Computed values

Compound  Case  Theory  Remark  Result
gas-phase reaction Si(CH3)3(N(CH3)2) + Si(OCH3)(OSiH3)3 → Si(CH3)3(OCH3) + Si(OSiH3)3(N(CH3)2)  second reactant: a molecular model of a methoxy group; surface modeled: silica  ωB97X-D3(BJ)  -  r(Si–N) of the reacting bond in the first reactant 1.74 Å; Si–N Mayer bond order in the first reactant (reacting bond) 1.07; Hirshfeld charge of Si in the first reactant 0.41 e; reacting Si-O bond distance in reactant 2 1.62 Å; MBO of the reacting Si–O bond in reactant 2 1.24; q<sub>Hirshfeld</sub>(Si) at the reaction site in reactant 2 0.6 e
amorphous In-Ga-Zn-O (In:Ga:Zn = 2:1:1)  O atom (bonded to 2 In and 1 Ga; 3.67 Å from the defect) at interstitial H (charge +1; as a hydroxyl; nearest metals In at 2.6 Å, In at 2.8 Å, In at 2.8 Å, In at 3.0 Å and Ga at 3.1 Å)  r²SCAN  such values missed their lab check; a learned potential made the glass  nuclear quadrupole coupling constant C_Q of ¹⁷O 4.29 MHz; EFG asymmetry parameter η 0.81
adsorbate-free Mo(110)  band of the up-and-down vibration of H bonded to three Mo (mixed with the in-plane vibration of H bonded to three Mo; 2 modes per cell) at the reacting site after the step H2 → H* + H* (H2 dissociates at a bond to H), cell area 1.1 nm²  GGA-PBEsol  not checked against measurements; the product may have lower forms  I<sub>IR</sub> per cell (E ⊥ surface) 0.4 km/mol
hydroxylated (-111) surface of monoclinic HfO<sub>2</sub> with 2.3 terminal OH/nm² and 2.3 bridging OH/nm²  band of the bend of OH bonded to two Hf (mixed with the Hf-O stretch of OH bonded to two Hf; the 5th highest in wavenumber of 5 such; one mode per cell) at the reacting site after the step O-HfCl3* + H2O → O-HfCl2(OH)* + HCl (earlier: HfCl4 binds at O-H and loses Cl as HCl), cell area 1.3 nm²  r2SCAN+rVV10  the product may have lower forms  portion of the band attributable to the stated motion 65 %
Cl on O's site in amorphous InGaZnO4 of low density (4.75 g/cm³)  mean over sites  HSE  a learned potential made the glass; not checked against measurements; some of its traps are shallow in r2SCAN, and may ionise in a larger cell  charge-state transition level (+/-) under the CBM -0.04 eV
Σ3 (111) symmetric tilt grain boundary about the [1-10] axis in CsCl-type RuAl, with Ti substituting for Ru  number of solute atoms per unit GB area = 3.24 nm⁻²  r2SCAN + Landauer transport  this method missed its lab check on pure metals' clean boundaries; may not be converged  additional specific resistance due to the solute 0.76 fΩ m²; RA 2.26 fΩ m²; mean electron reflection probability 75.9 %; area-normalised Landauer conductance, G/A 0.3350 ×10¹⁵ S/m²
the gas-phase ligand exchange BCl3 + Al(CH3)3 → BCl2CH3 + Al(CH3)2Cl  -  transition-state theory with Eckart tunneling on PBE0-D3(BJ)//ωB97X-D3(BJ)  not checked against measurements; overstated, as the saddle lies below the reactants  decadic logarithm of the reaction rate constant in cm³ per molecule per second at 100 °C in the high-pressure limit -14.7; decadic logarithm of the reaction rate constant in cm³ per molecule per second at 200 °C in the high-pressure limit -14.6; decadic logarithm of the reaction rate constant in cm³ per molecule per second at 300 °C in the high-pressure limit -14.5; decadic logarithm of the reaction rate constant in cm³ per molecule per second at 400 °C in the high-pressure limit -14.4
a-TiO<sub>2</sub> (4.1 OH/nm²)  H2O adsorbed on a full inhibitor layer of ethanol (bound by EtOH + OH* → C2H5O* + H2O; 4.1 per nm²), 1.46 nm² supercell  r2SCAN+rVV10  one patch of a glass that a learned potential made  adsorption-induced dipole moment per cell, positive if its positive end points away from the surface 0.05 e Å; zero-point energy correction to the adsorption energy 0.11 eV; harmonic adsorption entropy at 250 °C and 1 bar -156 J/(mol K)
N(CH3)2 adsorbed on Si-terminated tetragonal MoSi2(112) precovered with 2.4 N(CH3)2 per nm²  surface cell area 1.24 nm²  optB88-vdW//rev-vdW-DF2  the same calculation in rev-vdW-DF2 missed its lab check on clean surfaces  E<sub>form</sub> (ref. CH<sub>4</sub>(g), NH<sub>3</sub>(g), H<sub>2</sub>(g)) 0.68 eV; change in adsorption energy relative to the clean surface (positive = weaker binding) 0.14 eV
pyrite-type CuS<sub>2</sub>  r2SCAN-optimized geometry  LAK + Boltzmann transport with a constant relaxation time  the same calculation in r2SCAN missed its lab check on Hall coefficients for a constant mean free path  295 K ordinary Hall coeff. (low field, − for electrons, + for holes) 2.80 ×10⁻¹⁰ m³/C
gas-phase oxidative addition of NH<sub>3</sub> to RhH(CO)<sub>3</sub> to form RhH<sub>2</sub>(NH<sub>2</sub>)(CO)<sub>3</sub>  -  transition-state theory with Eckart tunneling on PBE0-D3(BJ)//ωB97X-D3(BJ)  the same calculation in ωB97M-V missed its lab check on rates; may be far slower at low pressure  decadic logarithm of the reaction rate constant in cm³ per molecule per second at 100 °C in the high-pressure limit -34.4; decadic logarithm of the reaction rate constant in cm³ per molecule per second at 200 °C in the high-pressure limit -29.9; decadic logarithm of the reaction rate constant in cm³ per molecule per second at 300 °C in the high-pressure limit -27.0; decadic logarithm of the reaction rate constant in cm³ per molecule per second at 400 °C in the high-pressure limit -24.8
gaseous HfCpH  name: (cyclopentadienyl)hydridohafnium  ωB97M-V//ωB97X-D3(BJ)  not checked against measurements; a ground state's spin is unsure; spin-contaminated; a structure keeps a stray imaginary mode  vertical ionization energy 6.60 eV; adiabatic IE 6.23 eV; EA_v 0.27 eV; adiabatic electron affinity 0.30 eV
amorphous In-Ga-Zn-O (In:Ga:Zn = 1:2:1)  Zn atom (bonded to 4 O; 2.72 Å from the defect) at an O vacancy holding two H (charge 0; as two H on metals; the missing O was bonded to 3 In; nearest metals In at 2.1 Å, In at 2.1 Å, In at 2.1 Å, Ga at 3.2 Å and Zn at 3.7 Å)  HSE06 on r2SCAN geometries  such values missed their lab check; a learned potential made the glass  nuclear quadrupole coupling constant C_Q of ⁶⁷Zn -25.2 MHz
α-quartz SiO<sub>2</sub>  vacancy–F complex (Vac<sub>O</sub>–F<sub>O</sub>), lowest-energy structure taken separately for each charge  DD-r2SCAN  not checked against measurements  ΔV<sub>rel</sub> (q = +1, E<sub>F</sub> = E<sub>V</sub>) -14.9 Å3; relaxation volume in charge state +1 with the Fermi level at the conduction band minimum 5.8 Å3; sensitivity of the defect formation energy to biaxial tensile strain in the (001) plane, charge state +1, electron chemical potential at the VBM 66 meV/%; strain derivative of the defect formation energy for uniaxial stress along [100] (tensile strain positive), charge state +1, E<sub>F</sub> at the VBM, minimum over defect orientations 2 meV/%; strain coefficient of the formation energy (tension positive) for uniaxial loading along [100] with free lateral relaxation, most positive over orientations, charge +1, Fermi level at E<sub>V</sub> 62 meV/%
H-terminated Si(100)-(2×1), one H per surface dimer atom  reaction HfCp(OMe)3 → Hf(C5H5)(OMe)2* + OMe* (opening one of the surface's Si-Si bonds; HfCp(OMe)3 = (cyclopentadienyl)trimethoxohafnium), supercell area 1.18 nm², p<sub>gas</sub> = 10 Pa  transition-state theory on ωB97M-V//r2SCAN+rVV10  r2SCAN+rVV10 missed its lab check on sticking probabilities; a lower path may exist; the product can fall back, so it assumes a further step that takes 1 s; with estimated vibrations  base-10 logarithm of the per-site net rate in s⁻¹ at 150 °C, assuming no competing reactions -28.0; base-10 logarithm of the per-site net rate in s⁻¹ at 250 °C, assuming no competing reactions -26.0; base-10 logarithm of the per-site net rate in s⁻¹ at 350 °C, assuming no competing reactions -24.5; base-10 logarithm of the per-site net rate in s⁻¹ at 450 °C, assuming no competing reactions -23.5
amorphous Ga<sub>2</sub>O<sub>3</sub>  O atom (bonded to 3 Ga; 2.73 Å from the defect) at an O vacancy holding one H (charge +1; as H on metal; the missing O was bonded to 3 Ga; nearest metals Ga at 1.7 Å, Ga at 1.9 Å, Ga at 2.5 Å, Ga at 3.1 Å and Ga at 3.5 Å)  r²SCAN  not checked against measurements; a learned potential made the glass; without the cell's charged background, about 0.2 eV higher per unit of positive charge; with the core hole its sign may differ  initial-state chemical shift of the O 1s binding energy from its mean in the defect-free film 0.01 eV; initial-state O 1s core-level shift (CLS) from the same atom's binding energy in the pristine structure 0.17 eV